Calculated properties

GaN(10-10), with one OH on each top Ga and one H on each top N, after adsorbing 8.1 HCl per nm², 0.99 nm² cell by HSE06//r2SCAN+rVV10 (remark: a rebuilt layer, which a real surface needn't reach) => vacuum level offset between the modified and unmodified surfaces (modified minus unmodified), referenced to the bulk-like region of the slab 1.81 eV
Cl-terminated Ge(111) (one Cl per top Ge) with 14.4 O per nm² adsorbed, 1.25 nm² surface cell by r2SCAN+rVV10 (remark: a rebuilt layer, which a real surface needn't reach; this method missed its lab check on level shifts) => vacuum level offset between the modified and unmodified surfaces (modified minus unmodified), referenced to the bulk-like region of the slab -0.14 eV